We ran SOGGA on Ag2BaSiSe2Te2 (Fmm2) (+2% uniaxial deformation along [001]) and found that its strain energy is 0.747 meV atom⁻¹ and its uniaxial stress (tension positive) is 0.458 GPa.
When Sn2Pb2S3Te (Pmm2) (-1.2% uniaxial deformation along [100]) is calculated with r2SCAN, the strain energy is 0.731 meV atom⁻¹ and the uniaxial stress (tension positive) is -0.655 GPa.
When Ga5CoU (P4/mmm) (biaxial ε∥ = +1.5%, (001) plane) is calculated with PET-MAD-S 1.6 (machine-learned potential), the strain energy is 4.367 meV atom⁻¹ and the average in-plane stress (tensile positive) is 2.721 GPa.
When AlZr3N (Cmcm) (uniaxial [001] strain of +3%, laterally clamped) is calculated with MACE-MPA-0 (machine-learned potential), the strain energy is 11.16 meV atom⁻¹ and the uniaxial stress (tension positive) is 6.599 GPa.